{"formula": "solid Tm(C2H12B2N)3(thf) (C2H12B2N has SMILES [BH3-][N+]([BH3-])(C)C)", "case": "molecular crystal, space group P21/c, 4 formula units per primitive cell", "xc": "r2SCAN+rVV10//rev-vdW-DF2", "remark": "the same calculation in rev-vdW-DF2 missed its lab check on differences between like compounds", "electronic sublimation energy (no vibrational corrections) [kJ mol⁻¹]": 153.5, "estimated sublimation enthalpy ΔH_sub at 298 K (static ΔE_sub − 2RT) [kJ mol⁻¹]": 148.5}
{"formula": "CH3 adsorbed on α-quartz SiO2(0001) with 9.7 geminal silanols per nm²", "case": "coverage 0.70 per nm², intact", "xc": "RPBE-D3//r2SCAN+rVV10", "remark": "the same calculation in r2SCAN+rVV10 missed its lab check", "adsorption energy (negative if bound) [eV]": -0.17}
{"formula": "indium gallium zinc oxide (InGaZnO₄)", "sg": "No. 10", "case": "native O interstitial, with its cations ordered, in its lowest form at each charge", "xc": "DFT-HSE06", "remark": "not checked against measurements", "(0/2-) transition level above the valence band [eV]": 2.82, "dε(0/-2)/dP, referenced to the VBM [meV/GPa]": -14, "pressure derivative of the (0/-2) level depth below the conduction-band minimum [meV/GPa]": 37}
{"formula": "diamond cubic Si", "sg": "Fd-3m", "case": "Bi on Si's site next to interstitial H, charge 0, C3v symmetry, local vibrational mode: the highest of 2, mainly a stretch of Si-H", "xc": "DFT-r2SCAN", "Δω_harm (H→D at the defect) [1/cm]": -519.9, "harmonic H/D frequency ratio with the defect's H replaced by D": 1.396, "isotopic shift Δν in the harmonic approximation (³⁰Si relative to ²⁸Si at a site 1.54 Å from the H of the defect) [1/cm]": -1.6}
{"formula": "InP(110) (clean surface)", "case": "C atom (bonded to 2 O and C) of intact adsorbed acetic acid, coverage 0.68 per nm²", "xc": "r2SCAN on r2SCAN+rVV10 geometries", "remark": "less sure, as electrons probably drifted into a level that the hole pulls down", "QTAIM charge of C in the presence of the core hole, including the hole's charge [e]": 0.41, "number of electrons gained by the adsorbate on core-hole formation from Bader analysis, which overestimates the charge transfer": 0.60}
{"formula": "Si₄O₅N₂/Si(001) interface", "case": "Si atom (bonded to 1 F at 1.64 Å and 3 Si at 2.32 to 2.37 Å; bonded to the added F; 1.0 Å into the Si from the interface) at a Si dangling bond (backed by three Si, a centre of the Pb family) with added F (charge 0; 0.9 Å into the Si from the interface) in a stack", "xc": "PBEsol ΔSCF on HSE06 geometries", "remark": "atoms' shifts narrowly missed their lab check; one small model of the interface; the frozen core made Si's shifts 12% too large in test molecules", "Si 2p binding energy minus its mean over interior atoms of the silicon without the defect [eV]": 0.91, "initial-state Si 2p CLS vs. the mean line of the defect-free Si interior [eV]": 0.50, "final-state shift ΔEFS(Si 2p) from the mean line inside defect-free Si [eV]": 0.41}
{"formula": "aqueous cleavage of the Sn-O bond of Sn(OH)3-OIn(OH)2(H2O) (a cluster model of an oxide of In, Ga, Zn or Sn, such as IGZO or ITO) by HF", "case": "3 further explicit waters, etchant at 1 mol/L, a path on which the metal first binds the new group", "xc": "LC-ωPBE-D3(BJ)/SMD//B3LYP-D4", "remark": "this method missed its lab check; the metal has fewer neighbors than in many solids, so may react far more easily than its film; the metal may hold too few waters; ωB97M-V's barriers on metals are below measured ones; forms with a further bridge, which can be much lower, were left out", "ΔG‡(25 °C, largest rise from reactants or any earlier minimum) [kJ mol⁻¹]": 53.1, "log10(k_Eyring/s⁻¹) per bond at 25 °C with 1 mol/L etchant": 3.5}
{"formula": "bare, unpassivated (0001) surface of the α polymorph of Al₂O₃", "case": "surface Al atom (bonded to 3 O, and to Cl of the adsorbate; 0.2 Å above the adsorbate-free surface's top heavy atom) beside intact adsorbed Cl2, coverage 0.73 per nm²", "xc": "r2SCAN+rVV10", "remark": "at best metastable, as a reacted form is lower", "shortest Al-O bond distance [Å]": 1.69, "largest bonded Al–O distance [Å]": 1.73, "bond length between surface Al and adsorbate Cl [Å]": 2.36}
{"formula": "bare (110) face of molybdenum", "case": "MoOCl4 adsorbed on a full inhibitor layer of bis(dimethylamino)dimethylsilane (bound by SiMe2(NMe2)2 → SiC6H17N2* + ½ H2; 2.0 per nm²), 1.54 nm² cell", "xc": "rev-vdW-DF2//r2SCAN+rVV10", "remark": "not checked against measurements; the adsorbed precursor is ionized, so this holds only at about one per cell", "E_ads of the molecule (negative = bound) [eV]": -2.53}
{"formula": "Si(GeH₃)₂F-H + CH3CO3H reaction in water (Si-H bond oxidation, SiGe cluster model)", "case": "3 further explicit waters, etchant at 1 mol/L, multistep oxidation", "xc": "PBE0-D3(BJ)/SMD//B3LYP-D4", "remark": "this method missed its lab check", "ΔG‡(25 °C, largest rise from reactants or any earlier minimum) [kJ mol⁻¹]": 76.7, "log10(k_Eyring/s⁻¹) per bond at 25 °C with 1 mol/L etchant": -0.6}
{"formula": "HfO₂/Ga-terminated GaAs(001)", "case": "Hf atom (bonded to 7 O at 2.05 to 2.38 Å and 1 H at 2.43 Å; 2.3 Å into the amorphous HfO2 from the interface) in a stack", "xc": "r2SCAN ΔSCF on HSE06 geometries", "remark": "atoms' shifts narrowly missed their lab check; one small model of the interface; the frozen core made Hf's shifts 21% too large in test molecules", "Hf 4f binding energy shift relative to the average inside the amorphous HfO₂ [eV]": -0.12}
{"formula": "HfO₂:Ce (Pca2₁, Ce on 6.25% of cation sites)", "case": "(001) film at -3% biaxial strain, one quasi-random Hf30Ce2O64 cell, uniform polarization reversal with the polar and spacer layers swapping roles", "xc": "DFT-PBEsol", "remark": "the same calculation in r2SCAN+rVV10 missed its lab check; real films switch at far lower fields", "intrinsic coercive field from the maximum slope of the switching path, forward [MV/cm]": 17.3, "backward-switching intrinsic Ec, from the steepest gradient of the energy–polarization path [MV/cm]": 17.3}
{"formula": "zincblende GeSi", "case": "Ru-for-Si substitution, ordered model, neutral", "xc": "DFT-HSE06", "remark": "from a small supercell, whose images affect the defect strongly", "Ru-Ge bond length (4 nearest Ge atoms) [Å]": 2.38, "k_stretch(Ru–Ge) for the 4 nearest Ge atoms [eV/Å²]": 9.9}
{"formula": "the reaction SiOC(CH3)(CHC(CH3)(O))* → acac* + Si* on Ru(10-15)", "case": "acac: acetylacetonate", "xc": "harmonic transition-state theory on RPBE//rev-vdW-DF2", "log10 of the forward rate constant in s⁻¹ at 200 °C": 8.1, "log10 of the forward rate constant in s⁻¹ at 300 °C": 9.0, "log10 of the forward rate constant in s⁻¹ at 400 °C": 9.7, "log10 of the reverse reaction rate per site in s⁻¹ at unit coverages and 300 °C": 4.2}
{"formula": "P42/nmc-phase Hf₀.₅Zr₀.₅O₂ whose cation sites are 12.5% Sc and whose O sites are 3.12% vacant, the vacancies compensating the dopant", "case": "clamped to the polar phase's (001) plane at 0% biaxial strain, in its own lowest orientation, one quasi-random Hf14Zr14Sc4O62 cell", "xc": "HSE06 on r2SCAN+rVV10 geometries", "remark": "not checked against measurements", "calculated bandgap (counting any defect levels) [eV]": 5.67}
{"formula": "hydroxylated m-HfO₂(-111) with 2.3 terminal and 2.3 bridging OH groups per nm²", "case": "reaction (O)2Hf(NEtMe)2* + H2O → (O)2Hf(NEtMe)(OH)* + HNEtMe (co-reactant's ligand exchange; following O-H* + Hf(NEtMe)4 → O-Hf(NEtMe)3* + HNEtMe and then O-H* + O-Hf(NEtMe)3* → (O)2Hf(NEtMe)2* + HNEtMe; the grafted Hf is bonded to three O of the surface), 1.31 nm² cell", "xc": "r2SCAN+rVV10", "remark": "this method missed its lab check on barriers", "forward reaction barrier from the adsorbed state [eV]": 0.77, "ΔE‡ measured from the infinitely separated reactants [eV]": -0.62, "energy barrier of the reverse surface reaction, from adsorbed products [eV]": 0.71, "energetic span of the reaction path, desorption included (largest rise from any state to a later one) [eV]": 1.44}